DFT results

Formula	Space group	System	Functional	Result
tetragonal Sr₂HfSnO₆	P4/mmm	at p = 6 GPa	GGA-PBEsol	calculated smallest direct gap 3.440 eV
MgCdAsCl	P3m1	-	PET-OMat-S (machine-learned potential)	elastic constant C44 11.72 GPa; Poisson's ratio (Hill average) 0.347; longitudinal speed of sound in a polycrystal 3.487 km/s; transverse speed of sound in a polycrystal 1.687 km/s; elastic Debye temperature 183.2 K
Pb2ZrNbO6	Fm-3m	+2.4% biaxial strain in the (001) plane	PET-MAD-S 1.6 (machine-learned potential)	volume 14.3 Å³/atom
cubic CuNi₃	Pm3̄m	-	GGA-PBEsol	volume 10.6 Å³/atom